DFT results

Formula & Space group & System & Method & Remark & Result \\
\hline
CuSn2 & - & (001) film, about 12 Å thick, with Sb for the outermost Sn & DFT (LDA) & doubtful & density of states within about 0.2 eV of the Fermi level 0.285 states/eV per atom \\
InNaFr₂F₆(110) slab & Fm3̄m & 9.5-Å-thick slab & DFT-PBEsol & - & ionization energy 7.61 eV \\
Al₂CuCoRu₂ & P4/mmm & - & DFT (LDA) & - & density of states within about 0.2 eV of the Fermi level 1.088 states/eV per atom \\
Hf₃S₂SeTe₃ & Cm & neutral V_Te (site 3 of 3), 27-atom supercell, elemental reference states & MS0 & doubtful: it includes the strain energy of another functional's geometry & defect formation energy 2.66 eV \\
Ga₃Hf₁₂SiC₈ & P6̄2m & far configuration & DFT (r2SCAN) & - & shortest distance between the two Si atoms 6.717 Å \\
Mg₂BaN₂O₈ & P3̄ & - & DFT (r2SCAN) & doubtful & hole mass (harmonic mean over directions) 6.163 m_e \\
Al₂Ni₂PtRu & - & (110)-oriented film, approximately 8 Å thick, with Ge on the outermost Al sites & hybrid DFT (HSE06) & - & work function 4.95 eV \\
MoWS₂Te₂ & P2₁/m & P_S (next to 3 W), 1 out of 8 & r2SCAN+D3(BJ) & - & density of states within about 0.4 eV of the Fermi level 0.347 states/eV per atom \\
PdWP2 & P63/mmc & (11-20) surface, 8.5 Å film & DFT-PBEsol & - & work function 4.83 eV \\
Sc₃As₂S(010) slab & Immm & 5.3-Å-thick slab & MS-PBEl & doubtful: it includes the strain energy of another functional's geometry & surface energy 0.58 J/m2 \\
EuCoRuSi2 & I-4m2 & - & SevenNet-l3i5 (machine-learned potential) & - & volume 16.6 Å³/atom \\
Sc6ZnTe2 & P-62m & (10-10) surface, 13.3 Å film & DFT (r2SCAN) & - & work function 3.46 eV \\
chalcopyrite GaCuS₂ & I4̄2d & Se_Ga, Se doping level: 10% & SOGGA & - & net spin moment of the cell 1 μB; largest spin moment on one atom 0.187 μB \\
AlGa₂N₃ & P31m & neutral V_Ga (site 2 of 2), cell size N_atoms = 36 & r2SCAN+D3(BJ)-ATM & - & net spin moment of the cell 3 μB; largest spin moment on one atom 0.597 μB \\
Au3Ag2In3 & P63/mcm & (10-11) surface, 11.0 Å film & DFT-PBEsol & - & work function 4.44 eV \\
Rh₄Sc₄Y₅(110) slab & I4/m & 8.3-Å-thick slab & PET-OMat-S (machine-learned potential) & - & surface energy 0.99 J/m2 \\